Computed values

Si(100)-(2×1) with Cl-saturated dimers (1 Cl on each dimer Si), one impact of a neutral 25 eV Xe atom, incident along the surface normal, on a trajectory passing 1.91 Å from the Si atom 1.2 Å below the top and 0.14 Å from the Si atom 2.5 Å below the top, substrate at 0 K, depth measured down from the topmost host atom, negative above it; r2SCAN molecular dynamics (remark: one trajectory, not a mean); potential energy gained by the system at time 67.8 fs: 1.79 eV; potential energy gained by the system at time 79.7 fs: 3.41 eV; potential energy gained by the system at time 95.3 fs: 9.37 eV; potential energy gained by the system at time 134.3 fs: 13.12 eV; potential energy gained by the system at time 282.7 fs: 17.12 eV; potential energy gained by the system at time 408.7 fs: 15.50 eV